1. amorphous InGaZnO4, Zn atom (bonded to 4 O; 3.23 Å from the defect) at interstitial H (charge +1; as a hydroxyl; nearest metals Zn at 2.3 Å, Ga at 2.4 Å, Zn at 2.8 Å, In at 3.0 Å and Ga at 3.1 Å): r²SCAN (remark: not checked against measurements; a learned potential made the glass; the structure isn't a minimum in HSE06; includes a lasting rearrangement of the glass; without the cell's charged background, about 0.2 eV higher per unit of positive charge; with the core hole its sign may differ) initial-state chemical shift of the Zn 1s binding energy from its mean in the defect-free film 0.16 eV, initial-state Zn 1s core-level binding energy shift relative to the same atom in the defect-free structure 0.14 eV